First-principles data

Sr3VSi2O8 (P-3m1) by r2SCAN+U (remark: has imaginary modes) => most imaginary phonon frequency -71 cm-1, highest phonon frequency 1120 cm-1, highest longitudinal phonon frequency at gamma 1114 cm-1
Al4Sb3As (P-43m) by r2SCAN+rVV10 => mean linear thermal expansion at 300 K 4.6 ppm/K, mean linear thermal expansion from 300 to 1000 K 5.2 ppm/K, fully quasi harmonic thermal expansion at 300 K 4.7 ppm/K, mean Gruneisen parameter at 300 K 0.61, thermal pressure at 300 K 0.83 MPa/K, zero point swelling 0.40 % of volume
Ba2SrV2O8 (R3m) by r²SCAN => nearest neighbours (V–O) 1.69 Å, nearest neighbours (Sr–O) 2.53 Å, nearest neighbours (Ba–O) 2.58 Å
Zn2CoO4 (P4122) by HSE => electronic permittivity 5.90, refractive index 2.43, birefringence 0.065, reflectance below the gap 0.174, electronic polarisability 10.4 Å³ per formula unit
rhombohedral lanthanum aluminium oxide, inner-shell 1s electrons of O atoms, reference: IrO2, in space group 136 by r²SCAN => binding energy from the valence band top 528.05 eV, binding energy shift -1.95 eV, initial state part of the shift -3.80 eV, screening part of the shift 1.85 eV
CaO2 (Immm), at 300 K by r²SCAN => median free path (heat carriers) 13 nm, median speed (heat carriers) 4.0 km/s, median lifetime (heat carriers) 2.8 ps
LuY3O6 (C2) by r²SCAN => elastic constant (C11) 249 GPa, elastic constant (C12) 115 GPa, elastic constant (C13) 95.3 GPa, elastic constant (C22) 228 GPa, elastic constant (C23) 115 GPa, elastic constant (C33) 249 GPa
BaZrO3 (R-3c), electrons by HSE06 + spin-orbit coupling => Seebeck coefficient at 300 K (doping 1e+18 per cm³) -518 μV/K, Seebeck coefficient at 300 K (doping 1e+19 per cm³) -324 μV/K, Seebeck coefficient at 300 K (doping 1e+20 per cm³) -154 μV/K, Seebeck coefficient at 300 K (doping 1e+21 per cm³) -47 μV/K